DFT results

With r²SCANh, we obtain for Mg2O12Pd3Ti2 (space group #2) a theoretical band gap of 2.68 eV.